First-principles data

| crystal | symmetry | system | theory | remark | density of states N(E) averaged over approximately E_F ± 0.2 eV [states/eV per atom] |
|---|---|---|---|---|---|
| rock-salt InN | Fm-3m | (001) surface, 11.6 Å film | r2SCAN | doubtful | 0.024 |
| Pd | - | (111) film, about 11 Å thick | LDA | - | 2.209 |